First-principles data

* PtSn (Pm-3m): DFT-PBEsol B<sub>0</sub> 143 GPa